crystal; symmetry; case; theory; remark; result
InGaZnO₄ in a low-density amorphous state at 4.75 g/cm³; -; Zn atom (bonded to 4 O at 1.90 to 2.00 Å), quenched structure 3, no defects; r2SCAN with semicore states; "such values missed their lab check; a learned potential made the glass"; C_Q (e²qQ/h) of ⁶⁷Zn 27.0 MHz
the reaction cyclo[CCCHCHCH]* → CCHCHCHC* on Al/Rh-terminated RhAl(110); -; -; r2SCAN+rVV10//rev-vdW-DF2; not checked against measurements; surface reaction energy ΔE, each adsorbate in its own cell 0.31 eV
Ta₆S; P1̄; at the r2SCAN equilibrium geometry, lattice constants ordered a < c < b; PBEsol + Boltzmann transport with a constant relaxation time; "the same calculation in r2SCAN missed its lab check on Hall coefficients for a constant mean free path; the mean Hall coefficient's sign depends on the scattering that is assumed"; direction-averaged initial slope dρ_H/dB of the ordinary Hall resistivity at 295 K (negative if electron-like) -4.12 ×10⁻¹⁰ m³/C
native copper oxide modeled as Cu₂O(100) with 5.6 bridging OH nm⁻²; -; reaction O-H* + MoOF4 → O-MoF4(OH)*, A = 1.43 nm² per cell; r2SCAN+rVV10; this method missed its lab check on barriers; ΔE‡ relative to the separated reactants -0.63 eV
GeSi3; P-4m2; interstitial Ru, an ordered alloy; DFT (r2SCAN); may be far off, from a poor partition; "QTAIM charge of the Ru atom with the defect in the +1 charge state -0.32 e; QTAIM charge of the Ru atom with the defect in the 0 charge state -0.35 e"
c-[C(C(CH)(CH₂))CCHC(CH₂)CHCH]* + O* → c-[C(C(C)(CH₂))CCHC(CH₂)CHCH]* + OH* on Ru(101̄5); -; -; r2SCAN+rVV10//rev-vdW-DF2; the same calculation in rev-vdW-DF2 missed its lab check; Ea relative to separately adsorbed reactants 1.65 eV
second transition state in the aqueous cleavage of the B-O bond of B(OH)2-OSi(OH)3 (a cluster model of borosilicate glass) by HF with HCl; -; "3 further explicit waters, etchant at 1 mol/L, its parts already together, associative path; at this point: H transfer"; B3LYP-D4/C-PCM; -; "boron–oxygen separation along the bond to the leaving group 1.546 Å; magnitude of the imaginary vibrational frequency 512 cm^-1"
clean (110) facet of Mo; -; "reaction BuPO3H2 → O2P(OH)Bu* + H* (by O-H scission; BuPO3H2 = butylphosphonic acid), A = 1.12 nm² per cell"; r2SCAN+rVV10; -; "dTS(O–H) of the bond cleaved in the reaction 1.22 Å; lower limit of the transition-state imaginary frequency 1115 cm^-1; ZPE correction to the transition-state energy, relative to the separated reactants -0.19 eV"
uncovered (0001) face of cobalt; -; "surface Co atom (bonded to H and 9 Co, and to Si of the adsorbate; 0.1 Å above the adsorbate-free surface's top heavy atom) beside reacted SiHCl3 (split into Cl2Si (on Co), H (on Co) and Cl (on Co)), coverage 1.19 × 10¹⁴ cm⁻²"; PBEsol ΔSCF on r2SCAN+rVV10 geometries; "its lab check passed, but had no case like this; its calibration, in a metal, may not carry over; other products may be lower; about the mean of a spin-split line"; binding energy Eb of the cobalt 2p3/2 level with respect to the Fermi energy after calibration to one experimental line 778.27 eV
MgO; Fm3̄m; Feᵢ defect; r2SCAN with HSE06 band edges; "a lower state may be missing; less sure for a partly filled d or f shell; an unsure finite-size correction; the host's gap may be too narrow"; "(+3/+2) charge transition level above the VBM 1.39 eV; (+3/+2) charge transition level below the CBM 5.15 eV"
third intermediate in the aqueous cleavage of the Ge-O bond of Ge(OH)3-OGe(OH)3 (a cluster model of GeO2) by acid hydrolysis with H3O⁺; -; "3 further explicit waters, etchant at 1 mol/L, associative path; at this point: adduct"; B3LYP-D4/C-PCM; -; germanium–oxygen separation along the bond to the leaving group 2.111 Å
alpha-Al₂O₃; -; Gaᵢ defect, in the most stable geometry along its diffusion pathway; hybrid DFT (HSE06); "a rival form or path lies close; not checked against measurements"; "Ω_rel for q = +1 with EF at the valence-band maximum 22.6 Å³; V_rel (q = +1, EF = CBM) 30.8 Å³"